{"compound": "SnGeTe2", "space_group": "R-3m, No. 166", "system": "-0.8% biaxial strain in the (0001) plane", "method": "r2SCAN", "average volume per atom [Å³ per atom]": 29.1}
{"compound": "rutile SnO2", "space_group": "P42/mnm", "system": "+1.5% biaxial strain in the (001) plane", "method": "rigid-ion Morse (force field)", "lowest optical-branch frequency at the BZ center (negative for an imaginary mode) [cm-1]": 168.5}
{"compound": "SnZrS4", "space_group": "P-3m1", "method": "PBE+D3(BJ)", "lowest optical-branch frequency at the BZ center (negative for an imaginary mode) [cm-1]": 28.51}
{"compound": "TiPtS2Te2", "system": "sheet, on the lattice of ZrPtS2Te2", "method": "r2SCAN", "remark": "doubtful", "conduction band minimum below the vacuum level [eV]": 4.66}